First-principles data

With DFT-r2SCAN, we obtain for Zr6BAs2 in P-62m a Zr-4d N(E_F) per eV per Zr atom of 0.32, a B-2p N(E_F) per eV per B atom of 0.036, an As-4s N(E_F) per eV per As atom of 0.001 and an As-4p N(E_F) per eV per As atom of 0.034.

With DFT-r2SCAN, we obtain for ordered Hf0.5Zr0.5CuGe2 in P4mm a Hf-5d N(E_F) per eV per Hf atom of 0.73, a Zr-4d N(E_F) per eV per Zr atom of 0.80, a Cu-3d N(E_F) per eV per Cu atom of 0.14, a Ge-4s N(E_F) per eV per Ge atom of 0.020 and a Ge-4p N(E_F) per eV per Ge atom of 0.26.

Calculations on ScHfZnIn in P4mm with DFT-r2SCAN yield a Sc-3d N(E_F) per eV per Sc atom of 0.73, a Hf-5d N(E_F) per eV per Hf atom of 0.77, a Zn-3d N(E_F) per eV per Zn atom of 0.009, an In-5s N(E_F) per eV per In atom of 0.008 and an In-5p N(E_F) per eV per In atom of 0.10.

Calculations on Pd14NiCo in Amm2 with DFT-r2SCAN yield a Co-3d N(E_F) per eV per Co atom of 0.84, a Ni-3d N(E_F) per eV per Ni atom of 0.94 and a Pd-4d N(E_F) per eV per Pd atom of 0.99.

Calculations on ordered La3PTe0.5S1.5 in C2/m with r2SCAN+rVV10 yield a La-5d N(E_F) per eV per La atom of 0.58, a La-4f N(E_F) per eV per La atom of 0.12, a P-3p N(E_F) per eV per P atom of 0.075, a Te-5s N(E_F) per eV per Te atom of 0.002, a Te-5p N(E_F) per eV per Te atom of 0.060 and a S-3p N(E_F) per eV per S atom of 0.050.

With DFT-r2SCAN, we obtain for SrCo2Si in P63/mmc a Sr-4d N(E_F) per eV per Sr atom of 0.074, a Co-3d N(E_F) per eV per Co atom of 0.28 and a Si-3p N(E_F) per eV per Si atom of 0.18.

With DFT-r2SCAN, we obtain for Au4Cs6H in P4/mnc an Au-5d N(E_F) per eV per Au atom of 0.011 and a H-1s N(E_F) per eV per H atom of 0.075.

Calculations on Ga2MgCa4 in R-3m with DFT-r2SCAN yield a Ca-3d N(E_F) per eV per Ca atom of 0.40, a Ga-4s N(E_F) per eV per Ga atom of 0.003 and a Ga-4p N(E_F) per eV per Ga atom of 1.25.

Calculations on InCuSr2 in Amm2 with DFT-r2SCAN yield a Sr-4d N(E_F) per eV per Sr atom of 0.73, a Cu-3d N(E_F) per eV per Cu atom of 0.10, an In-5s N(E_F) per eV per In atom of 0.025 and an In-5p N(E_F) per eV per In atom of 1.03.

Calculations on In4Ge in C2/m with DFT-r2SCAN yield an In-5s N(E_F) per eV per In atom of 0.12, an In-5p N(E_F) per eV per In atom of 0.24, a Ge-4s N(E_F) per eV per Ge atom of 0.069 and a Ge-4p N(E_F) per eV per Ge atom of 0.34.

With DFT-r2SCAN, we obtain for Ni2Y6Sb in Immm an Y-4d N(E_F) per eV per Y atom of 0.88, a Ni-3d N(E_F) per eV per Ni atom of 0.38, a Sb-5s N(E_F) per eV per Sb atom of 0.039 and a Sb-5p N(E_F) per eV per Sb atom of 0.18.

Calculations on Rh5Zn2Al in I4/mmm with DFT-r2SCAN yield a Rh-4d N(E_F) per eV per Rh atom of 0.84, a Zn-3d N(E_F) per eV per Zn atom of 0.019 and an Al-3p N(E_F) per eV per Al atom of 0.096.

Calculations on Rh3Mn2Nb in Cmmm with DFT-r2SCAN yield a Nb-4d N(E_F) per eV per Nb atom of 0.80, a Mn-3d N(E_F) per eV per Mn atom of 0.17 and a Rh-4d N(E_F) per eV per Rh atom of 0.37.

Calculations on Ag2Sr3 in P4/mbm with DFT-r2SCAN yield a Sr-4d N(E_F) per eV per Sr atom of 0.82 and an Ag-4d N(E_F) per eV per Ag atom of 0.031.

With DFT-r2SCAN, we obtain for RhNi2Ba in R3m a Ba-5d N(E_F) per eV per Ba atom of 0.14, a Ni-3d N(E_F) per eV per Ni atom of 1.08 and a Rh-4d N(E_F) per eV per Rh atom of 0.90.

With DFT-r2SCAN, we obtain for Fe5Mn3TaHf3 in P3m1 a Hf-5d N(E_F) per eV per Hf atom of 0.32, a Ta-5d N(E_F) per eV per Ta atom of 0.37, a Mn-3d N(E_F) per eV per Mn atom of 0.68 and a Fe-3d N(E_F) per eV per Fe atom of 0.33.

Calculations on Nb5Si4 in P63/mcm with DFT-r2SCAN yield a Nb-4d N(E_F) per eV per Nb atom of 0.67 and a Si-3p N(E_F) per eV per Si atom of 0.11.

Calculations on YZrNi10 in Pmmm with DFT-r2SCAN yield an Y-4d N(E_F) per eV per Y atom of 0.27, a Zr-4d N(E_F) per eV per Zr atom of 0.49 and a Ni-3d N(E_F) per eV per Ni atom of 0.66.

With DFT-r2SCAN, we obtain for In2Sc4CN in P-3m1 a Sc-3d N(E_F) per eV per Sc atom of 0.64, an In-5s N(E_F) per eV per In atom of 0.053, an In-5p N(E_F) per eV per In atom of 0.32, a C-2p N(E_F) per eV per C atom of 0.016 and a N-2p N(E_F) per eV per N atom of 0.030.

Calculations on Sn2SrBaSb in Imm2 with r2SCAN+rVV10 yield a Ba-5d N(E_F) per eV per Ba atom of 0.31, a Sr-4d N(E_F) per eV per Sr atom of 0.41, a Sn-5s N(E_F) per eV per Sn atom of 0.046, a Sn-5p N(E_F) per eV per Sn atom of 0.31, a Sb-5s N(E_F) per eV per Sb atom of 0.006 and a Sb-5p N(E_F) per eV per Sb atom of 0.27.

Calculations on SnAu3Mg2La3 in Amm2 with DFT-r2SCAN yield a La-5d N(E_F) per eV per La atom of 0.87, a La-4f N(E_F) per eV per La atom of 0.097, an Au-5d N(E_F) per eV per Au atom of 0.048, a Sn-5s N(E_F) per eV per Sn atom of 0.019 and a Sn-5p N(E_F) per eV per Sn atom of 0.28.

Calculations on SnNb3O6 in P63/mcm with DFT-r2SCAN yield a Sn-5s N(E_F) per eV per Sn atom of 0.003, a Sn-5p N(E_F) per eV per Sn atom of 0.025, a Nb-4d N(E_F) per eV per Nb atom of 0.64 and an O-2p N(E_F) per eV per O atom of 0.070.

With DFT-r2SCAN, we obtain for Cu2AsSe4 in P-42m a Cu-3d N(E_F) per eV per Cu atom of 0.72, an As-4s N(E_F) per eV per As atom of 0.032, an As-4p N(E_F) per eV per As atom of 0.082 and a Se-4p N(E_F) per eV per Se atom of 0.90.

With DFT-r2SCAN, we obtain for IrGd3 in Pnma a Gd-5d N(E_F) per eV per Gd atom of 0.74, a Gd-4f N(E_F) per eV per Gd atom of 0.023 and an Ir-5d N(E_F) per eV per Ir atom of 0.21.

With DFT-r2SCAN, we obtain for Y2Ir4InSn3 in P-4m2 an Y-4d N(E_F) per eV per Y atom of 0.82, an Ir-5d N(E_F) per eV per Ir atom of 0.53, an In-5s N(E_F) per eV per In atom of 0.042, an In-5p N(E_F) per eV per In atom of 0.59, a Sn-5s N(E_F) per eV per Sn atom of 0.035 and a Sn-5p N(E_F) per eV per Sn atom of 0.41.

With DFT-r2SCAN, we obtain for BiSc2S in R-3m a Sc-3d N(E_F) per eV per Sc atom of 0.82, a Bi-6s N(E_F) per eV per Bi atom of 0.009, a Bi-6p N(E_F) per eV per Bi atom of 0.19 and a S-3p N(E_F) per eV per S atom of 0.052.

Calculations on Ni4TiZr2As4 in Pm with DFT-r2SCAN yield a Zr-4d N(E_F) per eV per Zr atom of 0.26, a Ti-3d N(E_F) per eV per Ti atom of 0.43, a Ni-3d N(E_F) per eV per Ni atom of 0.19, an As-4s N(E_F) per eV per As atom of 0.006 and an As-4p N(E_F) per eV per As atom of 0.070.

Calculations on AlGaBa in C2 with DFT-r2SCAN yield a Ba-5d N(E_F) per eV per Ba atom of 0.32, a Ga-4s N(E_F) per eV per Ga atom of 0.014, a Ga-4p N(E_F) per eV per Ga atom of 0.21 and an Al-3p N(E_F) per eV per Al atom of 0.22.

With DFT-r2SCAN, we obtain for Rh4Ag3CaO12 in Im-3 an Ag-4d N(E_F) per eV per Ag atom of 0.080, a Ca-3d N(E_F) per eV per Ca atom of 0.003, a Rh-4d N(E_F) per eV per Rh atom of 0.75 and an O-2p N(E_F) per eV per O atom of 0.19.

Calculations on PdRh3Sb2 in Pmc21 with DFT-r2SCAN yield a Rh-4d N(E_F) per eV per Rh atom of 0.40, a Pd-4d N(E_F) per eV per Pd atom of 0.13, a Sb-5s N(E_F) per eV per Sb atom of 0.024 and a Sb-5p N(E_F) per eV per Sb atom of 0.14.

Calculations on In2Ag9Ba in R-3m with DFT-r2SCAN yield a Ba-5d N(E_F) per eV per Ba atom of 0.73, an Ag-4d N(E_F) per eV per Ag atom of 0.044, an In-5s N(E_F) per eV per In atom of 0.093 and an In-5p N(E_F) per eV per In atom of 0.73.

Calculations on SnGaCo in C2/m with DFT-r2SCAN yield a Co-3d N(E_F) per eV per Co atom of 0.53, a Ga-4s N(E_F) per eV per Ga atom of 0.039, a Ga-4p N(E_F) per eV per Ga atom of 0.21, a Sn-5s N(E_F) per eV per Sn atom of 0.063 and a Sn-5p N(E_F) per eV per Sn atom of 0.16.